DFT results

AgCuO4 (space group Amm2) was studied in PBE+rVV10L (remark: doubtful: it includes the strain energy of another functional's geometry), where its heat of formation equals 0.1 eV atom⁻¹.